Calculated properties

Task: estimate the PBE0-D3(BJ) result for the gas-phase reaction CrF → Cr + F.
Answer: Cr-F bond distance to the departing ligand in the reactant complex 1.780 angstrom, total Wiberg-Mayer bond order to the dissociating ligand 0.65, relaxed bond force constant k_relaxed for the bond that dissociates 357 N/m, Bader charge of the leaving ligand in the reactant -0.74 e and D_e (frozen fragment geometries) 465 kJ mol⁻¹